1. spinel cadmium stannate: BLYP formation energy -1.27 eV/atom
2. HfSnS₂Se₂ (Pm), freestanding sheet, layer number N = 1: r²SCAN+rVV10 (remark: doubtful: it includes the strain energy of another functional's geometry) formation energy -0.99 eV/atom
3. chalcopyrite copper indium telluride: DFT-PBEsol (remark: doubtful: it includes the strain energy of another functional's geometry) formation energy -0.22 eV/atom [measured: formation enthalpy = -107.1 kJ/mol, or -0.2775 eV/atom]
4. PdTeSe (C2/m): DFT (LDA) (remark: doubtful: it includes the strain energy of another functional's geometry) formation energy -0.33 eV/atom
5. Fe₄Co₆AlGa (I4/mmm): DFT-PBEsol (remark: doubtful: it includes the strain energy of another functional's geometry) formation energy -0.17 eV/atom
6. SnSi₂CGe₂ (P3m1): DFT-r2SCAN formation energy 0.25 eV/atom
7. SnSiGe₂ (I4̄2d): DFT-PBE formation energy 0.04 eV/atom
8. Sr2TiPbO6 (P4mm): revPBE (remark: doubtful: it includes the strain energy of another functional's geometry) formation energy -2.19 eV/atom
9. In₂GaP₃ (P3m1): MACE-MPA-0+D3(BJ) (machine-learned potential) formation energy -0.22 eV/atom
10. Ta2WCN2 (Amm2): DFT-PBEsol (remark: doubtful: it includes the strain energy of another functional's geometry) formation energy -0.84 eV/atom
11. manganese disulfide (Pnma): DFT-PBEsol (remark: not the ground state) formation energy -0.54 eV/atom [measured: MnS2 (hauerite, Pa-3): formation enthalpy = -223.8 kJ/mol (298 K)]
12. Al5InP6 (P31m): DFT-PBE formation energy -0.56 eV/atom
13. 1T-LiTiS2 (P-3m1): DFT-r2SCAN (remark: doubtful: it includes the strain energy of another functional's geometry) formation energy -1.64 eV/atom
14. LaPtInSi2 (Pmm2): DFT-PBE formation energy -0.62 eV/atom
15. CdHg₃Zn₄Se₈ (R3m): DFT (LDA) formation energy -0.40 eV/atom
16. SrPbRu₂O₆ (I4̄2m): DFT-r2SCAN (remark: doubtful: it includes the strain energy of another functional's geometry) formation energy -1.58 eV/atom
17. SbI₃Cl₈ (P1̄): DFT (LDA) (remark: doubtful: it includes the strain energy of another functional's geometry) formation energy -0.70 eV/atom
18. Mg₃ZnSi₂O₈ (P3̄m1): vdW-DF formation energy -2.69 eV/atom
19. Ge₂SbScSe₅ (P3m1): DFT (LDA) (remark: doubtful: it includes the strain energy of another functional's geometry) formation energy -0.63 eV/atom
20. Ga₄PBi₂Sb (I4̄2m): DFT-PBEsol formation energy -0.06 eV/atom
21. Na₃AgLi₄S₄ (P4̄3m): SevenNet-0 (machine-learned potential) formation energy -1.02 eV/atom
22. Sn₂Pb₆Se₅Te₂S (Pm): DFT-PBE (remark: doubtful: it includes the strain energy of another functional's geometry) formation energy -0.47 eV/atom
23. keatite (SiO2) (P43212): DFT-PBEsol formation energy -2.86 eV/atom [measured: SiO2 (α-quartz, P3121): formation enthalpy = -911 kJ/mol (298 K)]
24. NbSTe (R3m): PBE+D3(BJ) formation energy -0.80 eV/atom